Calculated properties

formula & symmetry & system & theory & remark & result & measured \\
\hline
TiSiO4 & Pnc2 & - & optB86b-vdW & - & volume 9.0 Å³/atom & - \\
SrCaMgPAs & #36 & at 1 GPa & DFT-r2SCAN & - & volume 25.4 Å³/atom & - \\
wurtz-stannite copper zinc silicon sulfide & - & - & DFT-HSE06 & - & computed band gap 2.71 eV & band gap 3.25 eV (orthorhombic, wurtzite-derived) \\
ordered In$_{0.25}$Ga$_{0.25}$Al$_{0.5}$N & #38 & - & PET-OMAD-S (machine-learned potential) & - & volume 11.9 Å³/atom & - \\
Sn9C & R3m & - & DFT (LDA) & - & volume 30.4 Å³/atom & - \\
vanadium diselenide (VSe$_{2}$) & #194 & on the lattice of VS2 & BEEF-vdW & - & magnetic moment 0.30 μB/atom & - \\
RuRh$_{3}$ & #187 & - & DFT-PBEsol & - & volume 13.5 Å³/atom & - \\
PtCu3 & Pm-3m & at 3 GPa & DFT-PBEsol & without LO-TO splitting & highest zone-center phonon 249 cm-1 & - \\